| Formula | Space group | Case | Method | Remark | Result |
|---|---|---|---|---|---|
| PoGa2Se4 | I4/m | (100) surface, 11.3 Å film | LDA | - | E_vac − E_CBM 4.87 eV |
| (100) Ir2YP2 surface | No. 129 | slab thickness = 6.1 Å | TASK | - | work function 3.83 eV |
| TiTaZnC | - | (11-20) film, about 9 Å thick (on the ordered crystal's own axes) | HSE12s+SOC | - | N(E) within ~0.2 eV of EF 0.404 states/eV per atom |
| (11-20) Al2Cu2Co3 surface | No. 160 | slab thickness = 3.9 Å | PBEsol | - | net magnetization 0.72 Bohr magnetons per atom |
| Nb5Fe4Si4 | I4/m | neutral Fe-on-Nb antisite (12-fold site), 26-atom cell, from the pure elements | PBEsol | doubtful: the cells may be in different spin or electronic states, so their differences needn't come from the stated change | E_f 1.07 eV |
| Ni7PdGe4 | No. 6 | copper substituting for nickel (CuNi) (site 2 of 7), site fraction 1/14 | PET-OMat-S (machine-learned potential) | - | energy of substitution 0.56 eV |
| (001) MoScO4F surface | No. 12 | slab thickness = 14.8 Å | r2SCAN+D3(BJ) | - | specific surface energy 0.55 J m-2 |
| TiVLiSe4 | No. 8 | - | r²SCAN | - | N(E) within ~0.2 eV of EF 0.262 states/eV per atom; spin polarisation of the electronic states near the Fermi level 77.20 %; largest local spin magnetic moment μ_spin 1.766 Bohr magnetons |